Calculated properties

Formula, Space group, System, Method, Remark, Result
Ga4Al2P3Sb3, P3m1, "Ga-site Si (SiGa) (site 2 of 4), 1 of 12 replaced", DFT (r2SCAN), -, unit cell dimension a 4.120 Å; c 20.07 Å; average distance from the impurity site to the 4 nearest atoms 2.489 Å; atomic volume change ΔΩ/Ω0 0.125 %
Ca2Pd9Sb4, P-3m1, "neutral Pd monovacancy (VPd) (next to 3 Ca, 5 Pd and 3 Sb), 45-atom cell, chemical potentials of the pure elements", DFT (r2SCAN), -, formation enthalpy -0.03 eV
Ba3HfSn2O9, P-3m1, "Sn-site vanadium, 1 of 6 replaced", hybrid DFT (HSE06), doubtful, computed maximum bandgap in the neighbourhood of the Fermi energy 2.932 eV
Fe2Pt2PdNi3, P4mm, "neutral Ni-on-Pt antisite defect (NiPt), 32-atom host supercell", DFT (r2SCAN), -, mean outward NN displacement Δr around the defect -0.042 Å; greatest distance moved by any host atom 0.061 Å
Hf3Au2Al, Fd-3m, "Cu substituting for Au, 1 in 8", SCAN0, -, computed HOMO-LUMO gap 0.000 eV
CdAs4, P21/c, "As-site Pb (PbAs) (4-fold site), 1 of 24 replaced", DFT (r2SCAN), -, unit cell dimension a 5.521 Å; unit-cell parameter b 5.597 Å; c 8.162 Å; average distance from the impurity site to the 4 nearest atoms 2.853 Å; atomic volume change ΔΩ/Ω0 1.909 %
KRhSe2, R3m, "(11-20) facet, t_film = 5.7 Å", r2SCAN+D3(BJ), -, ionization potential (IP) 3.58 eV
In6SnP4As2Sb, C2, middle pair, CHGNet 0.3.0 (machine-learned potential), "doubtful: the cell, or its vacuum, may be too small for this result", pair association energy (negative favors association) -0.028 eV
Mg5Zn, P4/mmm, "(110) facet, t_film = 4.5 Å", r2SCAN-L, -, WF 3.59 eV
Rb4K2AsBi, P3m1, -, MACE-MPA-0 (machine-learned potential), -, Voigt–Reuss–Hill shear modulus 3.59 GPa; modulus of elasticity (Hill average) 9.64 GPa; highest Gamma-point phonon wavenumber of the calculated cell 108.6 cm-1; alloy formation enthalpy from the P-6m2 parent compounds K6AsBi and Rb6AsBi 14.56 meV per atom; polycrystalline Poisson's ratio ν (Hill average) 0.344; isotropic aggregate VP 2.190 km/s
NiAl12, Im-3, "(001) facet, t_film = 3.7 Å", DFT-LDA, -, computed electronic band gap 0.00 eV
Rb4Hg2O, C2/m, "(110) surface, 12.4 Å film", DFT (r2SCAN), -, average nearest-neighbor distance 2.729 Å; distance between the top and bottom atomic planes of the slab 10.98 Å; shortest nearest-neighbor distance 2.581 Å
1:2 ordered perovskite Ba3CaTa2O9, -, "Ta-site W (WTa), 1 of 6 replaced", hybrid DFT (HSE06), -, unit cell dimension a 5.904 Å; c 7.265 Å; average distance from the impurity site to the 6 nearest atoms 1.989 Å; atomic volume change ΔΩ/Ω0 -0.332 %
La2YPt2, P4/mbm, "neutral Y-on-Pt antisite defect (YPt), 30-atom host supercell", DFT (r2SCAN), -, mean outward NN displacement Δr around the defect 0.176 Å; greatest distance moved by any host atom 0.237 Å
Sn3Ge7, Imm2, "neutral Ge monovacancy (VGe) (site 3 of 7), 30-atom simulation cell, Sn-rich chemical potentials", hybrid DFT (HSE06), doubtful: it includes the strain energy of another functional's geometry, formation enthalpy 2.96 eV
BaNiO3, P63mc, "Ni-site Ag (AgNi), 1 of 6 replaced", DFT (PBEsol), -, unit cell dimension a 5.600 Å; c 4.910 Å; average distance from the impurity site to the 6 nearest atoms 2.078 Å; atomic volume change ΔΩ/Ω0 2.920 %
Pd5AuAl6, P2/m, -, DFT (r2SCAN), -, volume 14.5 Å3/atom
Mg3LaAl8, P3m1, -, DFT (PBEsol), -, formation enthalpy -0.14 eV per atom
LaIr4B4, P42/n, -, DFT (r2SCAN), -, DOS within ~0.4 eV of EF 0.307 states/eV per atom
BaSr2LaIn4, I4/mmm, -, SevenNet-0 (machine-learned potential), -, formation enthalpy -0.46 eV per atom
MgTiIrPt, I-4m2, "Pt-site Co (CoPt), 1 of 8 replaced", DFT (PBEsol), -, ΔE_sub 1.35 eV
K6Fe2O5, Cm, -, hybrid DFT (HSE06), -, computed maximum bandgap in the neighbourhood of the Fermi energy 2.657 eV; computed HOMO-LUMO gap 2.657 eV; largest on-site spin moment 3.410 Bohr magnetons
CrPd4, I4/m, "(110) facet, t_film = 4.3 Å", DFT (r2SCAN), not the ground state, WF 4.72 eV
SrPd2Au4, I4/mmm, "(100) facet, t_film = 7.0 Å", DFT (r2SCAN), doubtful, DOS within ~0.2 eV of EF 0.313 states/eV per atom